First-principles data

When a Ga atom (neighbours O at 1.83, 1.84 and 1.86 Å; nearest metal Ga at 3.06 Å; 1.82 Å from the defect) with the most spin in its sphere at an O vacancy (charge +1; the missing O was bonded to 2 In and 1 Ga; nearest metals Ga at 1.8 Å, In at 2.3 Å, In at 2.4 Å, Ga at 3.2 Å and In at 3.4 Å) in amorphous InGaZnO4 with a low mass density of 5.24 g cm⁻³ is calculated with LAK on r2SCAN geometries (remark: not checked against measurements; a learned potential made the glass; the isotropic part lacks core polarization; this form is never the stable one in HSE06), the ⁶⁹Ga isotropic hyperfine coupling constant is 2145 MHz, the ⁶⁹Ga hyperfine tensor eigenvalue closest to zero is 2073 MHz, the intermediate-magnitude principal value of the ⁶⁹Ga hyperfine tensor is 2076 MHz and the principal value of A(⁶⁹Ga) with the largest magnitude is 2285 MHz.
We ran r2SCAN on a Ga atom (neighbours O at 1.89, 1.90, 1.91, 1.95 and 1.99 Å; nearest metal Ga at 2.85 Å; 4.05 Å from the defect) at an O vacancy (charge +1; the missing O was bonded to 3 Ga; nearest metals Ga at 1.7 Å, Ga at 1.7 Å, Ga at 2.5 Å, Ga at 3.1 Å and Ga at 3.1 Å) in Ga2O3 (amorphous) (remark: not checked against measurements; a learned potential made the glass; this method's Ga and In couplings were 30 to 70% too small in two measured radicals; the isotropic part lacks core polarization; this form is never the stable one in HSE06) and found that its ⁶⁹Ga isotropic hyperfine coupling constant is 55.1 MHz, its ⁶⁹Ga hyperfine tensor eigenvalue closest to zero is 53.1 MHz, its intermediate-magnitude principal value of the ⁶⁹Ga hyperfine tensor is 53.4 MHz and its principal value of A(⁶⁹Ga) with the largest magnitude is 58.8 MHz.